When the etch step (*Ge)GeF3 + HF(g) → *GeH + GeF4(g) (HF breaking the last Ge-Ge back bond) on Ge(111), with one H on each top Ge atom (1.25 nm² cell) is calculated with r²SCAN+rVV10, the length of the new Ge-H bond in the product is 1.54 Å.